Simulation summary

tetragonal CaMgCd2Te4 (space group I-4) by r2SCAN -> energy of formation -0.94 eV/atom
Ca3Ir2 (space group R-3) by r2SCAN -> energy of formation -0.24 eV/atom
ZnB144O23 (space group Cm), no spin by r2SCAN -> energy of formation -0.69 eV/atom
tetragonal TaIn (space group P4/nmm) by r2SCAN -> energy of formation 0.22 eV/atom
β-Zn2V2O7 (space group C2/m) by r2SCANh -> energy of formation -2.24 eV/atom
cubic Mg3IrO6 (space group Ia-3) by r2SCAN -> energy of formation -2.06 eV/atom
cubic NbTcOsAl (space group F-43m) by r2SCAN -> energy of formation -0.50 eV/atom
tetragonal Zr2O3Te (space group P4/nmm) by r2SCAN+rVV10 -> energy of formation -3.08 eV/atom